Calculated properties

When Zn4N2HF (space group F222, #22) is calculated with LDA (remark: doubtful: it includes the strain energy of another functional's geometry), the mixing energy relative to Zn2NF and Zn2NH in the I41/amd structure is 10.82 meV per atom.